Computed values

r2SCAN run on ilmenite LiNbO₃, absolute temperature 300 K finished: size of cubic forces relative to harmonic forces in per cent for classical thermal motion = 15, percentage contribution of four-phonon processes to the scattering of heat-carrying phonons = 16, tunnelling contribution as a percentage of thermal conductivity = 19
r2SCAN run on BiCuSnS₄ (#74), absolute temperature 300 K finished: size of cubic forces relative to harmonic forces in per cent for classical thermal motion = 20, percentage contribution of four-phonon processes to the scattering of heat-carrying phonons = 11, tunnelling contribution as a percentage of thermal conductivity = 16
r²SCAN+U run on rutile-type NiF₂, absolute temperature 300 K finished: size of cubic forces relative to harmonic forces in per cent for classical thermal motion = 20, percentage contribution of four-phonon processes to the scattering of heat-carrying phonons = 10, tunnelling contribution as a percentage of thermal conductivity = 1
r2SCAN run on Er2Ru2O7 (Fd-3m), at 300 K finished: size of cubic forces relative to harmonic forces in per cent for classical thermal motion = 14, percentage contribution of four-phonon processes to the scattering of heat-carrying phonons = 11, tunnelling contribution as a percentage of thermal conductivity = 11
r²SCAN+rVV10 run on Tl₂MnGeTe₄ (#121), absolute temperature 300 K finished: size of cubic forces relative to harmonic forces in per cent for classical thermal motion = 22, percentage contribution of four-phonon processes to the scattering of heat-carrying phonons = 29, tunnelling contribution as a percentage of thermal conductivity = 21
r²SCAN+rVV10 run on CuInSnSe₄ (#82), absolute temperature 300 K finished: size of cubic forces relative to harmonic forces in per cent for classical thermal motion = 20, percentage contribution of four-phonon processes to the scattering of heat-carrying phonons = 14, tunnelling contribution as a percentage of thermal conductivity = 2
r²SCAN+rVV10 run on K₃CuS₂ (#167), absolute temperature 300 K finished: size of cubic forces relative to harmonic forces in per cent for classical thermal motion = 27, percentage contribution of four-phonon processes to the scattering of heat-carrying phonons = 9, tunnelling contribution as a percentage of thermal conductivity = 9
r²SCAN+U run on FeAlTiO₅ (#36), absolute temperature 600 K finished: size of cubic forces relative to harmonic forces in per cent for classical thermal motion = 18, percentage contribution of four-phonon processes to the scattering of heat-carrying phonons = 13, tunnelling contribution as a percentage of thermal conductivity = 20
r2SCAN run on KYW2O8 (C2/c), at 600 K finished: size of cubic forces relative to harmonic forces in per cent for classical thermal motion = 20, percentage contribution of four-phonon processes to the scattering of heat-carrying phonons = 17, tunnelling contribution as a percentage of thermal conductivity = 33
r²SCAN+rVV10 run on CaSc₂Se₄ (#10), absolute temperature 600 K finished: size of cubic forces relative to harmonic forces in per cent for classical thermal motion = 25, percentage contribution of four-phonon processes to the scattering of heat-carrying phonons = 10, tunnelling contribution as a percentage of thermal conductivity = 9
r²SCAN+U run on ZnFe2F6 (P42/mnm), at 300 K finished: size of cubic forces relative to harmonic forces in per cent for classical thermal motion = 23, percentage contribution of four-phonon processes to the scattering of heat-carrying phonons = 12, tunnelling contribution as a percentage of thermal conductivity = 9
r2SCAN run on Cu₂SiSeS₂ (#44), absolute temperature 600 K finished: size of cubic forces relative to harmonic forces in per cent for classical thermal motion = 29, percentage contribution of four-phonon processes to the scattering of heat-carrying phonons = 26, tunnelling contribution as a percentage of thermal conductivity = 7
r2SCAN run on CuCoGeS₄ (#74), absolute temperature 300 K finished: size of cubic forces relative to harmonic forces in per cent for classical thermal motion = 15, percentage contribution of four-phonon processes to the scattering of heat-carrying phonons = 6, tunnelling contribution as a percentage of thermal conductivity = 2
r²SCAN+U run on ZnMnGeO₄ (#62), absolute temperature 300 K finished: size of cubic forces relative to harmonic forces in per cent for classical thermal motion = 16, percentage contribution of four-phonon processes to the scattering of heat-carrying phonons = 12, tunnelling contribution as a percentage of thermal conductivity = 16
r²SCAN+U run on Ni₂FeSbO₆ (#146), absolute temperature 300 K finished: size of cubic forces relative to harmonic forces in per cent for classical thermal motion = 15, percentage contribution of four-phonon processes to the scattering of heat-carrying phonons = 3, tunnelling contribution as a percentage of thermal conductivity = 2
r²SCAN+U run on MnCrF₄ (#14), absolute temperature 300 K finished: size of cubic forces relative to harmonic forces in per cent for classical thermal motion = 22, percentage contribution of four-phonon processes to the scattering of heat-carrying phonons = 17, tunnelling contribution as a percentage of thermal conductivity = 17
r2SCAN run on Al₅As₃S₃ (#25), absolute temperature 300 K finished: size of cubic forces relative to harmonic forces in per cent for classical thermal motion = 17, percentage contribution of four-phonon processes to the scattering of heat-carrying phonons = 11, tunnelling contribution as a percentage of thermal conductivity = 0.00
r²SCAN+rVV10 run on SrCuInTe₃ (#11), absolute temperature 300 K finished: size of cubic forces relative to harmonic forces in per cent for classical thermal motion = 26, percentage contribution of four-phonon processes to the scattering of heat-carrying phonons = 9, tunnelling contribution as a percentage of thermal conductivity = 18
r2SCAN run on YBiO₃ (#161), absolute temperature 300 K finished: size of cubic forces relative to harmonic forces in per cent for classical thermal motion = 16, percentage contribution of four-phonon processes to the scattering of heat-carrying phonons = 13, tunnelling contribution as a percentage of thermal conductivity = 11
r2SCAN run on Al₃O₄F (#9), absolute temperature 300 K finished: size of cubic forces relative to harmonic forces in per cent for classical thermal motion = 11, percentage contribution of four-phonon processes to the scattering of heat-carrying phonons = 6, tunnelling contribution as a percentage of thermal conductivity = 6
r²SCAN+U run on ZnCoFe4O8 (F-43m), at 600 K finished: size of cubic forces relative to harmonic forces in per cent for classical thermal motion = 24, percentage contribution of four-phonon processes to the scattering of heat-carrying phonons = 10, tunnelling contribution as a percentage of thermal conductivity = 7
r2SCAN run on SrTaO₃ (#62), absolute temperature 600 K finished: size of cubic forces relative to harmonic forces in per cent for classical thermal motion = 20, percentage contribution of four-phonon processes to the scattering of heat-carrying phonons = 26, tunnelling contribution as a percentage of thermal conductivity = 19
r²SCAN+rVV10 run on MgAl₂TeSe₃ (#1), absolute temperature 300 K finished: size of cubic forces relative to harmonic forces in per cent for classical thermal motion = 18, percentage contribution of four-phonon processes to the scattering of heat-carrying phonons = 8, tunnelling contribution as a percentage of thermal conductivity = 1
r2SCAN run on Mg₂GaSbO₆ (#146), absolute temperature 600 K finished: size of cubic forces relative to harmonic forces in per cent for classical thermal motion = 20, percentage contribution of four-phonon processes to the scattering of heat-carrying phonons = 8, tunnelling contribution as a percentage of thermal conductivity = 10
r2SCAN run on BaNb₂O₆ (#12), absolute temperature 300 K finished: size of cubic forces relative to harmonic forces in per cent for classical thermal motion = 15, percentage contribution of four-phonon processes to the scattering of heat-carrying phonons = 10, tunnelling contribution as a percentage of thermal conductivity = 8
r²SCAN+rVV10 run on Sr₃TeSe₂ (#164), absolute temperature 600 K finished: size of cubic forces relative to harmonic forces in per cent for classical thermal motion = 28, percentage contribution of four-phonon processes to the scattering of heat-carrying phonons = 23, tunnelling contribution as a percentage of thermal conductivity = 5
r2SCAN run on stannite Cu₂ZnSiS₄, absolute temperature 600 K finished: size of cubic forces relative to harmonic forces in per cent for classical thermal motion = 28, percentage contribution of four-phonon processes to the scattering of heat-carrying phonons = 23, tunnelling contribution as a percentage of thermal conductivity = 6
r2SCAN run on InGaS₃ (#169), absolute temperature 600 K finished: size of cubic forces relative to harmonic forces in per cent for classical thermal motion = 25, percentage contribution of four-phonon processes to the scattering of heat-carrying phonons = 13, tunnelling contribution as a percentage of thermal conductivity = 14
r2SCAN run on OsGa3 (P42/mnm), at 600 K finished: size of cubic forces relative to harmonic forces in per cent for classical thermal motion = 19, percentage contribution of four-phonon processes to the scattering of heat-carrying phonons = 9, tunnelling contribution as a percentage of thermal conductivity = 8
r2SCAN run on CuCdAlS₃ (#8), absolute temperature 300 K finished: size of cubic forces relative to harmonic forces in per cent for classical thermal motion = 20, percentage contribution of four-phonon processes to the scattering of heat-carrying phonons = 19, tunnelling contribution as a percentage of thermal conductivity = 2
r2SCAN run on Sr2CuGaO3S (P4/nmm), at 300 K finished: size of cubic forces relative to harmonic forces in per cent for classical thermal motion = 18, percentage contribution of four-phonon processes to the scattering of heat-carrying phonons = 16, tunnelling contribution as a percentage of thermal conductivity = 13
r2SCAN run on AgCd₂AlO₄ (#121), absolute temperature 300 K finished: size of cubic forces relative to harmonic forces in per cent for classical thermal motion = 21, percentage contribution of four-phonon processes to the scattering of heat-carrying phonons = 37, tunnelling contribution as a percentage of thermal conductivity = 21